Simulation summary

Nb$_{2}$SC MAX phase(11$\bar{2}$0), 4.9 Å film by PBEsol → WF 4.0 eV
Nb2GaC in P63/mmc, (10-10) surface, 8.0 Å film by LDA → WF 4.4 eV
ZrGa2-type Al$_{2}$Ti(100), 5.9 Å film by PBE → WF 3.9 eV
Si$_{3}$CGe$_{2}$(11$\bar{2}$0) in P3m1, 5.5 Å film by PBEsol → WF 4.8 eV
Ni$_{2}$LuB$_{2}$C(100) in I4/mmm, 6.9 Å film by rev-vdW-DF2 → WF 4.5 eV
Hf$_{3}$S$_{4}$Se$_{2}$, neutral S-site vacancy (V$_\text{S}$) (site 2 of 2) in a sheet, 27-atom cell by PBEsol (remark: doubtful: the k-mesh, or the interpolation on it, may be too coarse) → WF 5.0 eV
Ti2PBr in P-6m2, (11-20) surface, 5.1 Å film by vdW-DF2 → WF 4.4 eV
Ni$_{2}$MnScP$_{2}$(010) in Pmc2$_{1}$, 20.6 Å film by PBEsol → WF 3.2 eV
Co$_{4}$Ru$_{3}$(100) in C2/m, 4.1 Å film by r2SCAN → WF 4.8 eV
Cu4Zn in I4/m, (110) surface, 12.3 Å film by r²SCAN+D4 → WF 4.3 eV
W$_{2}$VCN$_{2}$(010) in Amm2, 5.7 Å film by PBEsol → WF 4.5 eV
Re(0001) in P6$_{3}$/mmc, 11.2 Å film by r2SCAN → WF 5.1 eV [experiment: Re (hcp, P63/mmc): work function 5.5 eV ((0001) face, highest reported value)]
ZrSiS(100) in P4/nmm, 10.5 Å film by PBEsol → WF 4.5 eV
AlSb, slab cut parallel to the (100) plane, about 14 Å thick, with As for the outermost Sb by PBE → WF 4.2 eV
NiCoGeSi(010) in Pmn2$_{1}$, 10.5 Å film by r2SCAN → WF 4.8 eV
SnNiCu$_{2}$(001) in Cmcm, 4.3 Å film by PBE → WF 4.5 eV
ZrTiCS in R3m, (11-20) surface, 10.0 Å film by vdW-DF-cx → WF 3.2 eV
NbP in I41md, (110) surface, 7.0 Å film by PW91 → WF 3.9 eV
NbSSe in R3m, sheet, 3 layers by PBE+D3(BJ) (remark: doubtful) → WF 5.6 eV
In$_{4}$AuPt(11$\bar{2}$0) in R$\bar{3}$m, 7.0 Å film by PBE → WF 4.2 eV
L10 CuNi(110), 7.0 Å film by LDA → WF 5.2 eV
YCl, S substituting for Cl in a sheet, 12.5% S by PBE (remark: doubtful) → WF 4.3 eV
SnCuCo(11$\bar{2}$0) in P6$_{3}$/mmc, 8.5 Å film by PBE → WF 4.4 eV
LiAg2Ge, (110) film, about 9 Å thick, with Pd for the outermost Ag by LDA → WF 4.5 eV